Relaxed structures from a DFT study of Al on Si's site next to interstitial H in Si3N4 (P63/m)

They can include metastable forms and reference structures, such as a clean host or a free molecule. Learned potentials proposed many of the starting structures, and made any amorphous part.

A periodic cell (AlHN96Si71, charge -2), relaxed in HSE06:
169
Lattice="0 -13.173 0 11.4082 -6.5865 0 -3.8027 6.5865 11.6245" pbc="T T T"
N 3.687 -2.186 0.632
N 8.617 -15.373 0.725
Al 5.384 -14.698 0.72
Si 10.003 -14.343 0.726
N 5.207 -12.873 0.719
N 1.378 -11.182 0.724
N 8.948 -11.225 0.716
Si -0.215 -10.504 0.729
Si 7.374 -10.499 0.712
N -0.016 -8.791 0.727
N 7.604 -8.788 0.718
N 4.815 -8.749 0.721
Si 1.571 -8.105 0.722
Si 9.192 -8.116 0.727
Si 6.23 -7.741 0.719
N 1.337 -6.399 0.718
N 9.03 -6.391 0.727
N 5.192 -4.712 0.686
N 0.945 -2.141 0.732
Si 2.385 -1.158 0.715
Si 3.643 -3.88 0.878
N 10.396 -17.602 2.183
Si 7.803 -15.851 2.201
N 2.357 -13.363 2.177
N 9.97 -13.392 2.182
Si 5.176 -11.996 2.164
Si 9.767 -11.667 2.178
Si 2.208 -11.645 2.18
N 3.788 -10.951 2.196
N 6.577 -10.963 2.183
Si 4.004 -9.245 2.176
N 10.007 -8.567 2.189
N 2.419 -8.54 2.173
N 6.228 -6.806 2.176
Si 1.287 -5.459 2.177
Si 8.984 -5.438 2.181
Si 6.013 -5.069 2.176
N 2.642 -4.465 2.182
N -0.071 -4.395 2.179
N 7.616 -4.401 2.181
H 4.484 -3.42 2.179
Si 0.188 -2.683 2.181
N 6.273 -15.139 2.273
Si 3.676 -3.877 3.455
Si 5.402 -14.668 3.647
Si 10.025 -14.338 3.64
N 5.212 -12.934 3.635
N 1.372 -11.187 3.636
N 8.955 -11.218 3.642
Si -0.217 -10.502 3.638
Si 7.383 -10.493 3.637
N -0.004 -8.79 3.628
N 7.605 -8.783 3.65
N 4.817 -8.745 3.63
Si 1.579 -8.104 3.627
Si 9.192 -8.108 3.641
Si 6.231 -7.738 3.633
N 1.342 -6.398 3.636
N 9.023 -6.383 3.642
N 0.998 -2.159 3.625
Si 2.415 -1.142 3.631
N 8.655 -15.385 3.654
N 5.198 -4.728 3.673
N 3.795 -2.133 3.719
N 2.816 -4.395 5.019
Si 5.175 -12.009 5.086
Si 2.202 -11.64 5.088
N 3.795 -10.965 5.094
N 6.577 -10.985 5.096
Si 4.012 -9.252 5.081
N 2.43 -8.545 5.072
N -1.421 -6.794 5.088
N 6.236 -6.82 5.106
Si 1.419 -5.404 5.057
Si 8.989 -5.431 5.095
Si -1.584 -5.069 5.082
Si 6.023 -5.101 5.104
N 0.004 -4.388 5.076
N 7.609 -4.398 5.106
Si 0.216 -2.674 5.078
Si 7.814 -2.679 5.094
N -1.377 -1.974 5.093
N 6.245 -1.949 5.111
N 2.363 -0.186 5.089
N -1.013 2.171 5.098
N 8.632 -15.357 6.549
N 5.205 -12.962 6.541
N 1.373 -11.188 6.543
N 8.983 -11.207 6.535
Si 7.399 -10.505 6.543
N 0.003 -8.771 6.526
N 4.827 -8.765 6.533
Si 1.594 -8.087 6.522
Si 9.203 -8.106 6.546
Si 6.237 -7.758 6.549
Si -1.382 -7.739 6.543
N 1.415 -6.364 6.517
N 9.023 -6.382 6.548
N 5.182 -4.627 6.544
Si 3.592 -3.916 6.481
N 1.019 -2.171 6.533
N 3.806 -2.194 6.548
Si 5.395 -1.518 6.544
Si 2.428 -1.153 6.527
Si -0.213 -10.487 6.556
N 7.617 -8.793 6.56
Si 5.179 -12.017 7.993
N 3.8 -10.977 7.988
N 6.589 -11.003 7.993
Si 4.012 -9.259 7.986
N 2.437 -8.539 7.958
N -1.416 -6.79 7.994
N 6.203 -6.797 7.995
Si 1.387 -5.428 7.978
Si -1.588 -5.066 7.99
Si 6.015 -5.07 7.992
N 0.001 -4.387 7.978
N 2.788 -4.407 7.96
N 7.607 -4.393 7.997
Si 0.215 -2.674 7.985
Si 7.822 -2.677 8
N -1.369 -1.965 7.996
N 6.238 -1.969 7.995
N 2.398 -0.205 7.981
Si -2.413 1.161 8.003
Si 2.206 1.521 7.99
N -1.015 2.182 8.01
Si 7.394 -10.494 9.444
N 0.006 -8.779 9.412
N 4.856 -8.795 9.426
Si 1.607 -8.107 9.431
Si 6.227 -7.748 9.446
N 1.401 -6.37 9.43
N -2.428 -4.598 9.433
N 5.175 -4.626 9.441
Si 3.591 -3.914 9.418
N 1.017 -2.168 9.436
N 3.808 -2.201 9.42
Si -2.208 -1.508 9.448
Si 5.393 -1.526 9.441
Si 2.431 -1.164 9.428
N 5.222 0.199 9.441
N 1.374 1.954 9.436
N 7.613 -8.779 9.45
Si -1.373 -7.743 9.455
N -2.395 0.212 9.45
Si -0.211 2.673 9.495
N -2.785 4.409 9.453
N 2.469 -8.585 10.802
Si 5.189 -12.029 10.898
N 3.817 -11 10.884
N 6.596 -11.011 10.896
Si 4.006 -9.275 10.877
N -1.457 -6.77 10.887
N 6.177 -6.802 10.898
Si 1.373 -5.416 10.895
Si -1.597 -5.054 10.891
Si 6.01 -5.075 10.897
N -0.014 -4.369 10.87
N 2.773 -4.382 10.868
N 7.6 -4.397 10.898
Si 0.206 -2.664 10.892
Si 7.805 -2.68 10.903
N -1.377 -1.955 10.9
N 6.212 -1.986 10.893
N 2.427 -0.231 10.875
Si -2.395 1.172 10.913
Si 2.221 1.494 10.879
N -0.993 2.159 10.942

A periodic cell (AlHN96Si71), relaxed in HSE06:
169
Lattice="0 -13.173 0 11.4082 -6.5865 0 -3.8027 6.5865 11.6245" pbc="T T T"
N 3.876 -2.25 0.596
N 8.627 -15.356 0.725
Si 5.481 -14.664 0.734
Si 10.029 -14.332 0.724
N 5.217 -12.963 0.729
N 1.388 -11.2 0.728
N 8.977 -11.208 0.724
Si -0.197 -10.504 0.727
Si 7.394 -10.5 0.726
N 0.002 -8.783 0.727
N 7.607 -8.786 0.727
N 4.822 -8.742 0.728
Si 1.592 -8.106 0.726
Si 9.202 -8.116 0.727
Si 6.235 -7.743 0.731
N 1.408 -6.379 0.726
N 9.027 -6.387 0.727
N 5.194 -4.667 0.733
Si 3.608 -4.006 0.737
N 0.955 -2.225 0.73
Al 2.354 -1.08 0.751
N 10.397 -17.583 2.182
Si 7.833 -15.862 2.182
N 6.245 -15.147 2.188
N 9.989 -13.383 2.173
Si 5.174 -12.006 2.187
Si 9.81 -11.658 2.179
Si 2.217 -11.63 2.206
N 3.811 -10.952 2.181
N 6.586 -10.996 2.179
Si 4.018 -9.244 2.18
N 10.016 -8.57 2.19
N 2.429 -8.547 2.179
N 6.214 -6.801 2.189
Si 1.368 -5.436 2.183
Si 9.001 -5.44 2.181
Si 6.031 -5.084 2.192
N -0.01 -4.406 2.199
N 2.789 -4.422 2.184
N 7.616 -4.4 2.18
Si 0.197 -2.685 2.177
N 2.414 -13.311 2.286
N 8.627 -15.353 3.633
Si 5.391 -14.686 3.635
Si 10.024 -14.324 3.627
N 5.224 -12.963 3.635
N 8.974 -11.208 3.631
Si -0.211 -10.487 3.638
Si 7.392 -10.5 3.633
N -0.005 -8.772 3.634
N 4.82 -8.752 3.636
N 7.603 -8.786 3.645
Si 1.591 -8.107 3.633
Si 9.194 -8.111 3.638
Si 6.229 -7.745 3.642
N 1.412 -6.382 3.634
N 9.019 -6.384 3.636
N 5.181 -4.617 3.631
Si 3.595 -3.908 3.635
N 1.017 -2.183 3.636
N 3.8 -2.191 3.585
Si 2.409 -1.134 3.649
N 1.379 -11.155 3.655
Si 5.184 -12.017 5.089
Si 2.209 -11.65 5.093
N 3.803 -10.978 5.089
N 6.583 -10.994 5.087
Si 4.013 -9.261 5.084
N 2.428 -8.554 5.086
N -1.414 -6.79 5.076
N 6.198 -6.79 5.09
Si 1.379 -5.429 5.084
Si 8.987 -5.432 5.086
Si -1.594 -5.064 5.082
Si 6.013 -5.067 5.088
N -0.001 -4.392 5.091
N 2.785 -4.408 5.083
N 7.604 -4.393 5.083
Si 0.212 -2.675 5.087
Si 7.813 -2.678 5.084
N -1.376 -1.973 5.09
N 6.226 -1.974 5.083
N 2.387 -0.203 5.114
N -1.022 2.18 5.088
N 8.621 -15.352 6.534
N 5.216 -12.968 6.539
N 1.375 -11.198 6.548
N 8.978 -11.197 6.531
Si -0.21 -10.497 6.537
Si 7.393 -10.495 6.537
N 4.822 -8.761 6.536
N 7.605 -8.779 6.543
Si 1.591 -8.104 6.533
Si 9.198 -8.107 6.54
Si -1.388 -7.741 6.523
Si 6.225 -7.74 6.54
N 1.412 -6.38 6.536
N 9.016 -6.381 6.538
N 5.175 -4.615 6.538
Si 3.59 -3.909 6.537
N 1.018 -2.179 6.544
N 3.801 -2.194 6.529
Si 5.393 -1.52 6.537
N -0.002 -8.78 6.55
Si 2.417 -1.155 6.55
Si 5.188 -12.02 7.992
N 3.805 -10.98 7.993
N 6.585 -10.994 7.99
Si 4.02 -9.266 7.986
N 2.431 -8.559 7.985
N -1.417 -6.788 7.961
N 6.193 -6.789 7.991
Si 1.38 -5.426 7.986
Si -1.596 -5.059 7.984
Si 6.011 -5.065 7.991
N -0.001 -4.391 7.992
N 2.782 -4.408 7.988
N 7.603 -4.392 7.984
Si 0.209 -2.675 7.995
Si 7.814 -2.676 7.991
N -1.373 -1.967 7.992
N 6.227 -1.974 7.987
N 2.395 -0.205 8
Si -2.428 1.153 7.989
Si 2.215 1.518 7.993
N -1.02 2.175 7.99
Si 7.395 -10.488 9.44
N 4.829 -8.768 9.437
N 7.603 -8.774 9.445
Si 1.614 -8.09 9.429
Si -1.41 -7.71 9.423
Si 6.225 -7.738 9.442
N 1.421 -6.375 9.44
N -2.424 -4.576 9.427
N 5.171 -4.622 9.442
Si 3.589 -3.914 9.443
N 1.017 -2.169 9.445
N 3.8 -2.2 9.435
Si -2.21 -1.521 9.444
Si 5.39 -1.525 9.441
Si 2.425 -1.16 9.446
N -2.392 0.205 9.441
N 5.216 0.203 9.443
Si -0.208 2.654 9.434
N -2.787 4.404 9.442
N 0.001 -8.779 9.484
N 1.382 1.969 9.451
N -1.39 -6.739 10.807
Si 5.197 -12.025 10.898
N 3.812 -10.984 10.897
N 6.594 -10.997 10.896
Si 4.033 -9.272 10.89
N 2.455 -8.541 10.886
N 6.188 -6.797 10.897
Si 1.373 -5.421 10.894
Si -1.585 -5.052 10.877
Si 6.008 -5.071 10.894
N 0.008 -4.371 10.9
N 2.783 -4.412 10.897
N 7.597 -4.405 10.877
Si 0.214 -2.661 10.901
Si 7.803 -2.683 10.906
N -1.373 -1.961 10.899
N 6.214 -1.983 10.889
N 2.41 -0.214 10.897
Si -2.433 1.15 10.893
Si 2.228 1.503 10.896
N -1.007 2.157 10.896
H 0.015 -8.795 11.17

A periodic cell (AlHN96Si71), relaxed in HSE06:
169
Lattice="0 -13.173 0 11.4082 -6.5865 0 -3.8027 6.5865 11.6245" pbc="T T T"
N 8.633 -15.352 0.722
Si 5.394 -14.696 0.722
Si 10.026 -14.314 0.724
N 5.197 -12.975 0.722
N 1.359 -11.218 0.726
N 8.987 -11.166 0.725
Si -0.205 -10.469 0.726
Si 7.357 -10.524 0.723
N 0.001 -8.765 0.727
N 7.478 -8.838 0.725
N 4.755 -8.741 0.729
Al 9.177 -8.296 0.726
Si 1.598 -8.105 0.73
Si 6.18 -7.768 0.727
N 1.43 -6.386 0.729
H 10.243 -6.406 0.726
N 9.217 -6.326 0.726
N 5.184 -4.619 0.727
Si 3.596 -3.915 0.728
N 1.024 -2.184 0.727
N 3.807 -2.201 0.725
Si 2.421 -1.164 0.726
N 10.403 -17.564 2.191
Si 7.82 -15.841 2.173
N 6.238 -15.142 2.171
N 2.391 -13.386 2.182
N 9.994 -13.37 2.175
Si 5.173 -12.031 2.18
Si 2.207 -11.662 2.182
Si 9.827 -11.637 2.178
N 3.795 -10.984 2.18
N 6.585 -11.038 2.188
Si 3.997 -9.267 2.185
N 2.412 -8.571 2.189
N 6.214 -6.795 2.172
Si 1.394 -5.438 2.181
Si 8.996 -5.386 2.241
Si 6.01 -5.076 2.18
N 0.019 -4.404 2.18
N 2.797 -4.418 2.181
N 7.606 -4.394 2.167
Si 0.232 -2.685 2.204
N 10.089 -8.583 2.271
N 8.631 -15.353 3.624
Si 5.404 -14.696 3.627
Si 10.028 -14.321 3.628
N 5.201 -12.976 3.632
N 1.377 -11.207 3.638
N 8.986 -11.207 3.633
Si -0.198 -10.488 3.65
Si 7.401 -10.504 3.626
N 0.001 -8.775 3.641
N 4.827 -8.762 3.626
N 7.621 -8.787 3.639
Si 1.592 -8.105 3.641
Si 6.241 -7.749 3.628
N 1.42 -6.383 3.636
N 9.021 -6.379 3.647
N 5.186 -4.619 3.632
Si 3.598 -3.914 3.634
N 3.819 -2.2 3.629
Si 2.439 -1.16 3.64
Si 9.226 -8.12 3.651
N 1.062 -2.201 3.655
Si 5.188 -12.019 5.077
Si 2.22 -11.656 5.09
N 3.809 -10.976 5.083
N 6.592 -11 5.081
Si 4.023 -9.26 5.083
N 2.435 -8.559 5.087
N -1.404 -6.791 5.083
N 6.206 -6.795 5.081
Si 1.388 -5.431 5.086
Si 8.993 -5.433 5.104
Si -1.584 -5.065 5.084
Si 6.021 -5.071 5.085
N 0.008 -4.392 5.09
N 2.795 -4.417 5.086
N 7.613 -4.392 5.082
Si 0.226 -2.675 5.097
Si 7.826 -2.676 5.081
N -1.356 -1.962 5.116
N 6.244 -1.969 5.073
N 2.405 -0.206 5.091
N -1.012 2.175 5.094
N 8.64 -15.354 6.527
N 5.216 -12.968 6.527
N 1.383 -11.206 6.542
N 8.986 -11.204 6.537
Si -0.202 -10.499 6.546
Si 7.402 -10.498 6.53
N 0.011 -8.784 6.541
N 4.832 -8.763 6.536
N 7.615 -8.783 6.541
Si 1.601 -8.107 6.539
Si -1.37 -7.742 6.534
Si 6.235 -7.742 6.536
N 1.415 -6.383 6.536
N 5.186 -4.618 6.536
Si 3.6 -3.914 6.538
N 3.814 -2.198 6.532
Si 5.405 -1.521 6.522
Si 2.434 -1.157 6.544
Si 9.208 -8.108 6.553
N 9.018 -6.382 6.552
N 1.033 -2.178 6.552
Si 5.191 -12.02 7.974
N 3.811 -10.978 7.991
N 6.592 -10.996 7.983
Si 4.023 -9.262 7.987
N 2.44 -8.557 7.989
N -1.398 -6.792 7.987
N 6.2 -6.791 7.989
Si 1.386 -5.433 7.988
Si -1.583 -5.068 7.987
Si 6.021 -5.065 7.99
N 0.007 -4.39 7.994
N 2.791 -4.416 7.989
N 7.613 -4.391 7.99
Si 0.221 -2.674 8
Si 7.831 -2.674 7.983
N -1.367 -1.973 8.004
N 6.25 -1.961 7.96
N 2.406 -0.209 7.999
Si -2.416 1.156 8
Si 2.219 1.515 7.994
N -1.008 2.169 7.996
Si 7.408 -10.487 9.427
N 0.016 -8.787 9.445
N 4.827 -8.766 9.444
N 7.606 -8.774 9.439
Si 1.601 -8.11 9.439
Si -1.363 -7.747 9.437
Si 6.225 -7.734 9.444
N 1.4 -6.39 9.435
N -2.426 -4.62 9.439
N 5.183 -4.621 9.44
Si 3.598 -3.918 9.444
N 3.818 -2.201 9.435
Si -2.21 -1.519 9.446
Si 5.423 -1.534 9.425
N -2.384 0.204 9.449
N 5.218 0.208 9.43
N 1.383 1.967 9.446
Si -0.204 2.673 9.447
N -2.74 4.386 9.424
N 1.025 -2.176 9.457
Si 2.439 -1.163 9.452
Si 5.193 -11.972 10.836
N 6.287 -1.997 10.805
N 3.803 -10.98 10.908
N 6.6 -10.977 10.886
Si 4.017 -9.254 10.896
N 2.435 -8.556 10.896
N -1.411 -6.799 10.895
N 6.19 -6.783 10.897
Si 1.37 -5.445 10.889
Si -1.596 -5.075 10.895
Si 6.024 -5.05 10.896
N 2.783 -4.452 10.883
N -0.007 -4.398 10.897
N 7.624 -4.404 10.899
Si 0.195 -2.681 10.897
Si 7.838 -2.684 10.874
N -1.391 -1.984 10.896
N 2.412 -0.208 10.907
Si -2.409 1.148 10.902
Si 2.208 1.51 10.899
N -1.006 2.168 10.899

A periodic cell (AlHN96Si71, charge -1, net moment 1 μB), relaxed in HSE06:
169
Lattice="0 -13.173 0 11.4082 -6.5865 0 -3.8027 6.5865 11.6245" pbc="T T T"
Si 5.43 -14.615 0.571
N 3.841 -2.285 0.602
N 8.68 -15.397 0.73
Si 10.043 -14.339 0.726
N 1.395 -11.195 0.729
N 8.973 -11.212 0.724
Si -0.19 -10.505 0.729
Si 7.389 -10.497 0.726
N 0.017 -8.786 0.727
N 7.609 -8.784 0.73
N 4.821 -8.738 0.736
Si 1.601 -8.105 0.734
Si 9.205 -8.125 0.729
Si 6.236 -7.742 0.733
N 1.399 -6.383 0.729
N 9.051 -6.399 0.734
N 5.192 -4.688 0.729
Si 3.607 -4.023 0.737
N 0.944 -2.224 0.726
Al 2.359 -1.089 0.744
N 5.246 -12.904 0.762
N 6.22 -15.116 2.115
N 10.406 -17.591 2.182
Si 7.795 -15.837 2.155
N 9.99 -13.383 2.172
Si 5.19 -11.98 2.204
Si 9.808 -11.659 2.178
Si 2.224 -11.627 2.206
N 6.593 -10.961 2.195
N 3.811 -10.94 2.199
Si 4.016 -9.236 2.192
N 10.015 -8.579 2.195
N 2.429 -8.538 2.195
N 6.22 -6.801 2.194
Si 1.365 -5.444 2.187
Si 9 -5.431 2.177
Si 6.033 -5.081 2.187
N -0.01 -4.41 2.198
N 2.791 -4.448 2.189
N 7.613 -4.392 2.174
Si 0.198 -2.688 2.175
N 2.406 -13.31 2.28
N 8.609 -15.347 3.616
Si 5.397 -14.678 3.577
Si 10.012 -14.328 3.623
N 5.224 -12.952 3.64
N 8.977 -11.206 3.632
Si -0.211 -10.489 3.639
Si 7.4 -10.486 3.642
N -0.013 -8.774 3.635
Si 9.197 -8.104 3.64
Si 6.228 -7.74 3.649
N 1.402 -6.386 3.641
N 9.021 -6.377 3.633
N 5.181 -4.618 3.629
Si 3.596 -3.905 3.628
N 1.018 -2.181 3.634
N 3.799 -2.189 3.575
Si 2.413 -1.132 3.643
N 1.382 -11.15 3.656
N 7.608 -8.774 3.658
N 4.815 -8.741 3.651
Si 1.584 -8.109 3.655
Si 5.185 -12.011 5.089
Si 2.211 -11.644 5.095
N 3.804 -10.971 5.096
N 6.586 -10.987 5.09
Si 4.003 -9.252 5.101
N 2.417 -8.551 5.113
N -1.42 -6.791 5.073
N 6.197 -6.788 5.097
Si 1.382 -5.43 5.085
Si 8.985 -5.428 5.084
Si -1.59 -5.065 5.081
Si 6.014 -5.064 5.086
N 0.001 -4.389 5.087
N 2.786 -4.403 5.078
N 7.603 -4.389 5.078
Si 0.214 -2.673 5.085
Si 7.804 -2.671 5.067
N -1.374 -1.968 5.092
N 6.22 -1.966 5.052
N 2.386 -0.198 5.108
N -1.021 2.179 5.089
N 8.615 -15.353 6.522
N 5.219 -12.961 6.538
N 1.374 -11.198 6.55
N 8.982 -11.193 6.529
Si -0.211 -10.495 6.541
Si 7.396 -10.495 6.541
N -0.006 -8.779 6.55
N 7.601 -8.779 6.549
Si 9.194 -8.106 6.541
Si -1.389 -7.743 6.523
Si 6.215 -7.742 6.548
N 1.411 -6.372 6.534
N 9.006 -6.383 6.532
N 5.176 -4.612 6.535
Si 3.596 -3.895 6.527
N 1.02 -2.171 6.541
N 3.804 -2.182 6.511
Si 5.396 -1.513 6.512
Si 2.42 -1.148 6.545
N 4.805 -8.751 6.553
Si 1.593 -8.1 6.59
Si 5.187 -12.012 7.992
N 3.803 -10.972 7.998
N 6.594 -11 7.991
Si 3.982 -9.242 8.013
N -1.427 -6.788 7.959
N 6.194 -6.789 7.995
Si 1.395 -5.404 7.97
Si -1.589 -5.06 7.983
Si 6.007 -5.065 7.99
N 0 -4.38 7.978
N 2.788 -4.375 7.972
N 7.6 -4.396 7.98
Si 0.211 -2.669 7.993
Si 7.81 -2.68 7.979
N -1.369 -1.957 7.991
N 6.222 -1.984 7.966
N 2.401 -0.204 7.998
Si -2.431 1.147 7.987
Si 2.216 1.523 7.997
N -1.02 2.152 7.984
N 2.404 -8.532 8.055
Si 7.402 -10.489 9.438
N 4.882 -8.808 9.431
N 7.619 -8.776 9.45
Si -1.413 -7.724 9.421
Si 6.239 -7.745 9.442
N 1.45 -6.319 9.412
N -2.416 -4.57 9.423
N 5.166 -4.626 9.441
Si 3.583 -3.912 9.442
N 1.018 -2.166 9.445
N 3.802 -2.199 9.428
Si -2.201 -1.52 9.448
Si 5.394 -1.535 9.426
Si 2.427 -1.159 9.444
N -2.403 0.201 9.44
N 5.241 0.19 9.431
Si -0.21 2.647 9.431
N -2.805 4.402 9.433
N -0.035 -8.805 9.458
N 1.379 1.951 9.455
Si 1.565 -8.04 9.6
N -1.417 -6.742 10.801
Si 5.228 -12.06 10.896
N 3.848 -11.04 10.897
N 6.61 -11.009 10.896
Si 4.115 -9.339 10.89
N 2.568 -8.646 10.886
N 6.193 -6.802 10.898
Si 1.364 -5.434 10.896
Si -1.585 -5.056 10.875
Si 6.003 -5.078 10.894
N 0.001 -4.368 10.901
N 2.775 -4.395 10.898
N 7.592 -4.41 10.877
Si 0.219 -2.665 10.905
Si 7.798 -2.687 10.901
N -1.362 -1.95 10.904
N 6.207 -1.993 10.883
N 2.414 -0.221 10.898
Si -2.438 1.145 10.894
Si 2.241 1.502 10.895
N -1.009 2.133 10.894
H -0.039 -8.814 11.177

A periodic cell (AlHN96Si71, charge -1, net moment 1 μB), relaxed in HSE06:
169
Lattice="0 -13.173 0 11.4082 -6.5865 0 -3.8027 6.5865 11.6245" pbc="T T T"
N 8.617 -15.368 0.726
Al 5.411 -14.693 0.708
Si 10.009 -14.341 0.725
N 5.203 -12.882 0.723
N 1.375 -11.197 0.725
N 8.963 -11.216 0.723
Si -0.213 -10.503 0.727
Si 7.38 -10.501 0.721
N -0.009 -8.787 0.725
N 4.816 -8.756 0.721
N 7.602 -8.786 0.723
Si 1.579 -8.106 0.721
Si 9.191 -8.115 0.728
Si 6.225 -7.744 0.72
N 1.376 -6.387 0.721
N 9.025 -6.391 0.727
N 5.169 -4.673 0.704
Si 3.586 -3.919 0.749
N 0.964 -2.157 0.729
N 3.71 -2.223 0.676
Si 2.392 -1.165 0.722
H 4.606 -3.139 2.137
N 10.39 -17.594 2.179
Si 7.814 -15.857 2.199
N 2.376 -13.377 2.178
N 9.984 -13.388 2.181
Si 5.178 -12.002 2.167
Si 2.21 -11.652 2.179
Si 9.795 -11.663 2.178
N 3.789 -10.959 2.197
N 6.581 -10.973 2.187
Si 4.006 -9.253 2.176
N 10.015 -8.567 2.187
N 2.423 -8.543 2.171
N 6.207 -6.802 2.176
Si 1.345 -5.445 2.178
Si 8.984 -5.439 2.178
Si 6.009 -5.075 2.174
N -0.028 -4.396 2.179
N 2.74 -4.443 2.182
N 7.606 -4.405 2.179
Si 0.193 -2.68 2.18
N 6.267 -15.158 2.274
Si 10.03 -14.335 3.637
N 5.207 -12.947 3.637
N 1.37 -11.201 3.632
N 8.969 -11.21 3.636
Si -0.216 -10.501 3.632
Si 7.389 -10.495 3.636
N 0.002 -8.787 3.628
N 4.817 -8.752 3.628
N 7.604 -8.782 3.645
Si 1.587 -8.106 3.625
Si 9.192 -8.108 3.638
Si 6.226 -7.741 3.631
N 1.38 -6.388 3.633
N 9.018 -6.384 3.635
N 5.173 -4.673 3.648
Si 3.611 -3.907 3.589
N 1.011 -2.174 3.628
Si 2.415 -1.149 3.632
N 8.654 -15.379 3.651
Si 5.416 -14.671 3.659
N 3.803 -2.173 3.69
Si 5.177 -12.011 5.088
Si 2.206 -11.647 5.084
N 3.797 -10.971 5.092
N 6.582 -10.992 5.092
Si 4.013 -9.257 5.08
N 2.429 -8.55 5.072
N -1.414 -6.794 5.087
N 6.211 -6.803 5.092
Si 1.386 -5.424 5.076
Si 8.985 -5.432 5.086
Si -1.592 -5.069 5.084
Si 6.016 -5.081 5.093
N -0.002 -4.39 5.08
N 2.789 -4.407 5.065
N 7.603 -4.394 5.092
Si 0.212 -2.676 5.082
Si 7.819 -2.677 5.094
N -1.375 -1.972 5.088
N 6.243 -1.956 5.116
N 2.38 -0.198 5.086
N -1.019 2.171 5.088
N 8.631 -15.355 6.549
N 5.205 -12.964 6.543
N 1.371 -11.199 6.537
N 8.98 -11.206 6.537
Si -0.214 -10.495 6.541
Si 7.395 -10.502 6.541
N 0.001 -8.779 6.528
N 4.826 -8.765 6.53
N 7.61 -8.787 6.547
Si 1.593 -8.1 6.523
Si 9.199 -8.107 6.54
Si -1.38 -7.742 6.542
Si 6.23 -7.749 6.54
N 1.406 -6.375 6.528
N 9.015 -6.383 6.538
N 5.175 -4.623 6.54
Si 3.589 -3.913 6.521
N 1.02 -2.175 6.534
N 3.805 -2.195 6.543
Si 2.425 -1.154 6.533
Si 5.395 -1.516 6.552
Si 5.179 -12.017 7.994
N 3.799 -10.977 7.989
N 6.587 -11.003 7.992
Si 4.015 -9.26 7.984
N 2.436 -8.546 7.958
N -1.413 -6.793 7.994
N 6.2 -6.795 7.99
Si 1.379 -5.434 7.988
Si -1.592 -5.068 7.991
Si 6.012 -5.07 7.991
N -0.002 -4.39 7.98
N 2.781 -4.409 7.978
N 7.603 -4.392 7.991
Si 0.213 -2.676 7.987
Si 7.819 -2.677 7.998
N -1.371 -1.967 7.99
N 6.234 -1.971 7.999
N 2.395 -0.205 7.984
Si -2.423 1.156 7.991
Si 2.208 1.52 7.987
N -1.021 2.175 7.992
Si 7.393 -10.499 9.444
N 0.004 -8.784 9.425
N 4.857 -8.793 9.424
N 7.613 -8.785 9.445
Si 1.61 -8.11 9.428
Si 6.23 -7.749 9.441
N 1.401 -6.376 9.437
N -2.431 -4.612 9.439
N 5.172 -4.623 9.441
Si 3.588 -3.91 9.433
N 1.016 -2.169 9.438
N 3.802 -2.196 9.429
Si -2.21 -1.518 9.442
Si 5.39 -1.523 9.445
Si 2.424 -1.157 9.436
N -2.406 0.203 9.438
N 5.218 0.201 9.443
N 1.37 1.955 9.436
Si -1.375 -7.745 9.451
Si -0.212 2.672 9.455
N -2.785 4.406 9.452
N 2.471 -8.594 10.798
Si 5.189 -12.029 10.899
N 3.814 -10.998 10.893
N 6.592 -11.008 10.897
Si 4.015 -9.274 10.874
N -1.434 -6.787 10.895
N 6.185 -6.802 10.895
Si 1.374 -5.419 10.9
Si -1.594 -5.064 10.894
Si 6.004 -5.076 10.896
N -0.013 -4.375 10.873
N 2.777 -4.388 10.881
N 7.594 -4.397 10.895
Si 0.206 -2.669 10.891
Si 7.803 -2.68 10.899
N -1.377 -1.958 10.896
N 6.215 -1.982 10.895
N 2.407 -0.217 10.887
Si -2.427 1.153 10.895
Si 2.218 1.511 10.884
N -1.019 2.148 10.897
